With DFT-PBEsol, we obtain for Li1 N3 Na2 O6 (space group Imm2) (remark: doubtful: it includes the strain energy of another functional's geometry) an excess enthalpy over a mechanical mixture of Imm2 NaNO2 and Imm2 LiNO2 of 11.84 meV atom⁻¹.